{"formula": "lanthanum nickel copper germanide La2NiCuGe4", "sg": "Amm2", "xc": "r²SCAN", "elastic tensor component C44 [GPa]": 64.1, "elastic tensor component C55 [GPa]": 68.4, "elastic tensor component C66 [GPa]": 55.0}
{"formula": "Ni-Au-Ga compound Ni2AuGa2", "sg": "P4/mbm", "xc": "r²SCAN", "elastic tensor component C11 [GPa]": 229, "elastic tensor component C12 [GPa]": 140, "elastic tensor component C13 [GPa]": 126, "elastic tensor component C33 [GPa]": 223, "elastic tensor component C44 [GPa]": 53.2, "elastic tensor component C66 [GPa]": 53.7}
{"formula": "europium cobalt silicide EuCo2Si2", "sg": "I4/mmm", "xc": "r²SCAN", "elastic tensor component C11 [GPa]": 246, "elastic tensor component C12 [GPa]": 76.2, "elastic tensor component C13 [GPa]": 69.5, "elastic tensor component C33 [GPa]": 135, "elastic tensor component C44 [GPa]": 107, "elastic tensor component C66 [GPa]": 113}
{"formula": "rubidium tetrachloroaurate", "sg": "C2/c", "xc": "r2SCAN+rVV10", "elastic tensor component C44 [GPa]": 11.5, "elastic tensor component C55 [GPa]": 5.5, "elastic tensor component C66 [GPa]": 4.7, "elastic tensor component C15 [GPa]": 1.6, "elastic tensor component C25 [GPa]": 1.1, "elastic tensor component C35 [GPa]": -1.3}
{"formula": "Mn3O5F", "sg": "P-1", "xc": "r2SCAN+U", "elastic tensor component C45 [GPa]": 30.6, "elastic tensor component C46 [GPa]": 11.5, "elastic tensor component C56 [GPa]": 35.1}
{"formula": "Y-Cu-Au compound Y2CuAu", "sg": "Amm2", "xc": "r²SCAN", "elastic tensor component C44 [GPa]": 2.1, "elastic tensor component C55 [GPa]": 27.7, "elastic tensor component C66 [GPa]": 39.8}
{"formula": "Y-Au-Ga compound YAu6Ga", "sg": "C2/m", "xc": "r²SCAN", "elastic tensor component C46 [GPa]": 2.6}
{"formula": "Ba3GaS4Br", "sg": "Pnma", "xc": "r2SCAN+rVV10", "elastic tensor component C11 [GPa]": 70.8, "elastic tensor component C12 [GPa]": 27.7, "elastic tensor component C13 [GPa]": 29.2, "elastic tensor component C22 [GPa]": 91.2, "elastic tensor component C23 [GPa]": 36.0, "elastic tensor component C33 [GPa]": 61.6}
{"formula": "gold gallium telluride AuGa5Te8", "sg": "C2", "xc": "r2SCAN+rVV10", "elastic tensor component C44 [GPa]": 28.1, "elastic tensor component C55 [GPa]": 13.8, "elastic tensor component C66 [GPa]": 28.3, "elastic tensor component C15 [GPa]": 0.2, "elastic tensor component C25 [GPa]": 0.0, "elastic tensor component C35 [GPa]": -0.1}
{"formula": "Sc-Cu-Au-Al compound Sc4Cu2AuAl", "sg": "R-3m", "xc": "r²SCAN", "elastic tensor component C11 [GPa]": 158, "elastic tensor component C12 [GPa]": 71.5, "elastic tensor component C13 [GPa]": 60.6, "elastic tensor component C33 [GPa]": 160, "elastic tensor component C44 [GPa]": 39.9, "elastic tensor component C14 [GPa]": -17.4}
{"formula": "Nd4Si3S12", "sg": "R3c", "xc": "r²SCAN", "elastic tensor component C11 [GPa]": 80.9, "elastic tensor component C12 [GPa]": 53.3, "elastic tensor component C13 [GPa]": 40.1, "elastic tensor component C33 [GPa]": 110, "elastic tensor component C44 [GPa]": 25.0, "elastic tensor component C14 [GPa]": 5.3}
{"formula": "Y-Ni-Al compound YNi2Al9", "sg": "I41/amd", "xc": "r²SCAN", "elastic tensor component C11 [GPa]": 151, "elastic tensor component C12 [GPa]": 93.5, "elastic tensor component C13 [GPa]": 81.5, "elastic tensor component C33 [GPa]": 151, "elastic tensor component C44 [GPa]": 39.7, "elastic tensor component C66 [GPa]": 67.6}